DFT results

According to r²SCAN, Pd₈Pt₂Sb (palladium platinum antimonide) (space group C2/m) has a DOS(E_F) of 1.01 per eV per atom.

At the r²SCAN level, the La-Ni-Ga compound LaNi₂Ga₂ (space group P4/nmm) shows a DOS(E_F) of 0.69 per eV per atom.

At the r2SCAN+rVV10 level, La₅IrS₄ (lanthanum iridium sulfide) (space group I4/mmm) shows a DOS(E_F) of 0.62 per eV per atom.

According to r²SCAN, the Mg-Pd-Zn compound Mg₆Pd₂Zn (space group P3̄m1) has a DOS(E_F) of 0.28 per eV per atom.